| crystal | symmetry | system | functional | remark | result |
|---|---|---|---|---|---|
| monoclinic C3H5AuClN | P21/m | - | HSE06+D3(BJ) | without LO-TO splitting | maximum zone-center phonon frequency (no LO-TO splitting) 3167 cm⁻¹ |
| trigonal As2Sn2Te5 | P-3m1 | - | r2SCAN+rVV10 | - | a-axis lattice constant 4.234 angstrom; c-axis lattice parameter 17.24 angstrom; ρ 6.360 g/cm³; mean nearest-neighbor separation 2.981 angstrom; distance from arsenic to the closest atom in its first coordination shell 2.853 angstrom; distance from As to its farthest first-shell neighbor 3.045 angstrom |
| tetragonal CLaMn2Si2 | P4/mmm | magnetic ordering: ferromagnetic | PBEsol | - | a-axis lattice constant 3.901 angstrom; c-axis lattice parameter 5.362 angstrom; ρ 6.450 g/cm³; mean nearest-neighbor separation 2.222 angstrom |
| orthorhombic Be2Cd3SSe4 | Imm2 | - | HSE06 | - | calculated smallest direct gap 2.432 eV |
| Ni3GeS4 | Pmm2 | - | HSE06 | - | calculated band-gap energy 0.0 eV |
| tetragonal InMnRh2 | P4/mmm | biaxially strained by -2% in the (001) plane | r2SCAN | - | a-axis lattice constant 3.068 angstrom; c-axis lattice parameter 6.364 angstrom; ρ 10.41 g/cm³; mean nearest-neighbor separation 2.666 angstrom; distance from indium to the closest atom in its first coordination shell 2.741 angstrom; distance from In to its farthest first-shell neighbor 3.182 angstrom |
| monoclinic Ge2S3Sn | P21/m | - | rev-vdW-DF2 | - | formation enthalpy -0.4 eV atom⁻¹ |
| PbGeSi4N8 | I-4 | +4.5% shear strain between [100] and [001] | PBEsol | - | CBM effective mass 0.39 m0 |
| orthorhombic CdKS4SiTl | I222 | - | TASK | - | hole conductivity effective mass (directional harmonic mean) 1.614 m0 |
| tetragonal ordered TlLiSe0.5Te0.5 | P4mm | - | r2SCAN | - | volume per atom 26 Å^3/atom |
| Ta3MoSi2 | Fmm2 | - | TM | - | calculated band-gap energy 0.0 eV |
| monoclinic Fe2Pd7Pt3 | C2/m | sheared by +3.6% between the [010] and [100] axes | HSE12s | - | DOS within ~0.4 eV of E_F 0.471 states/eV per atom; spin polarisation in the vicinity of the Fermi level -51.44 %; largest local spin magnetic moment μ_spin 3.992 μ_B; strain energy 4.644 meV/atom; shear stress σ_s 2.784 GPa |
| cubic AsPdRu | F-43m | - | HSE06 | - | elastic stiffness c44 60.21 GPa; Poisson's ratio (Voigt–Reuss–Hill average) 0.327; aggregate compressional wave velocity V_P 5.567 km/s; transverse acoustic velocity v_T in polycrystalline form 2.822 km/s; Debye temperature (elastic) 377.6 K |
| trigonal ordered Cd0.375Hg0.25Zn0.375S | P3m1 | - | PET-MAD-S 1.6+D3(BJ) (machine-learned potential) | - | Hill shear modulus 18.33 GPa; Young's modulus E in the Hill approximation 50.24 GPa; elastic stiffness c11 85.77 GPa; elastic stiffness c12 52.31 GPa; elastic stiffness c13 48.25 GPa; elastic stiffness c33 118.8 GPa |
| tetragonal GeRh4TiZn2 | P4/mmm | biaxially strained by +1% in the (001) plane | MGGAC | - | DOS within ~0.2 eV of E_F 0.320 states/eV per atom |
| tetragonal AlCoCu | I4mm | uniaxial strain ε = -1.5% along [100] | WC | - | DOS within ~0.2 eV of E_F 0.500 states/eV per atom; average Fermi velocity 3.791 10⁵ m/s |
| orthorhombic Rb2S2Zn | Ibam | - | PET-OMAD-S (machine-learned potential) | without LO-TO splitting | maximum zone-center phonon frequency (no LO-TO splitting) 297 cm⁻¹ |
| rhombohedral CuMnS2 | R-3m | lattice parameters set to MnPdS2 values | PBEsol+DMFT | - | largest persistent d-electron local moment in the paramagnet 1.931 μ_B; max. instantaneous d moment 2.460 μ_B |
| hexagonal NaNbSe2 | P-6m2 | - | MACE-MPA-0 (machine-learned potential) | - | softest optical mode frequency at q = 0 (negative if unstable) 125.4 cm⁻¹ |
| tetragonal AuInMg2S4 | I-42m | biaxially strained by +2% in the (001) plane | HSE06 | - | a-axis lattice constant 5.883 angstrom; c-axis lattice parameter 10.89 angstrom; ρ 4.305 g/cm³; mean nearest-neighbor separation 2.474 angstrom; distance from indium to the closest atom in its first coordination shell 2.473 angstrom; distance from In to its farthest first-shell neighbor 2.473 angstrom |
| monoclinic C3Ta2W2 | C2/m | - | MACE-MPA-0 (machine-learned potential) | - | formation enthalpy -0.4 eV atom⁻¹ |
| HfVSb | I4/mmm | - | PET-MAD-S 1.6 (machine-learned potential) | - | Hill shear modulus 36.63 GPa; Young's modulus E in the Hill approximation 99.30 GPa; elastic stiffness c11 126.7 GPa; elastic stiffness c12 89.27 GPa; elastic stiffness c13 104.8 GPa; elastic stiffness c33 240.2 GPa |
| CaFe2Si2 | I4/mmm | -3% uniaxial strain along [001], other dimensions held | LDA | - | DOS within ~0.2 eV of E_F 0.773 states/eV per atom; largest local spin magnetic moment μ_spin 0.000 μ_B |
| orthorhombic ordered Ta0.5Nb0.5W | Pmmm | biaxially strained by +3% in the (001) plane | rSCAN | - | calculated band-gap energy 0.0 eV |
| orthorhombic AsCuPSn | I212121 | - | r2SCAN | - | calculated band-gap energy 0.0 eV |
| MgCu2O3 | Pmmn | - | PBEsol | - | DOS within ~0.4 eV of E_F 0.358 states/eV per atom |
| cubic In3Pu | Pm-3m | - | PBEsol | not the ground state | average Fermi velocity 1.466 10⁵ m/s |
| tetragonal Ga5IrU | P4/mmm | - | PBEsol | - | softest optical mode frequency at q = 0 (negative if unstable) 102.6 cm⁻¹ |
| tetragonal FeO4Sb | I41md | biaxially strained by -2.4% in the (001) plane | r2SCAN | - | strain energy 14.14 meV/atom; mean in-plane stress (negative in compression) -8.820 GPa |
| tetragonal ordered Cs0.5Rb0.5CaSb | P4mm | - | HSE06 | - | ρ 3.514 g/cm³; mean nearest-neighbor separation 3.409 angstrom; a-axis lattice constant 5.429 angstrom; c-axis lattice parameter 8.689 angstrom; average nearest-neighbor distance at the 4-coordinate Sb site 3.180 angstrom |
| tetragonal GeLi2MgTe4 | I-4 | - | WC | - | formation enthalpy -0.6 eV atom⁻¹ |
| rhombohedral Cl3H4NSn | R3 | - | rev-vdW-DF2 | - | volume per atom 19 Å^3/atom |